DFT results

Compound  Symmetry  System  Method  Result
Sc2InN3  P-3m1, no. 164  -  GLLB-SC  electron effective mass 0.48 electron masses
RuCo2Si6  P-3m1, no. 164  under biaxial strain of -1% in the (11-20) plane  r²SCAN  volume 13.1 Å³ per atom
YInN2  P4/nmm, no. 129  -  PBE  volume 14.0 Å³ per atom
gamma′-Fe3NiN  -  uniaxial [110] strain of +1.5%  MACE-MPA-0 (machine-learned potential)  volume 10.6 Å³ per atom